When the band of the symmetric C-H stretch of CH2 bonded to C and O (3 modes per cell) at the reacting site after the step O-H* + Hf(OEt)4 → O-Hf(OEt)3* + EtOH on α-cristobalite SiO2(101) surface with 4.9 single silanol groups per nm² (cell area 1.6 nm²) is calculated with rev-vdW-DF2 (remark: the product may have lower forms), the mean length of the stretching bonds is 1.107 Å.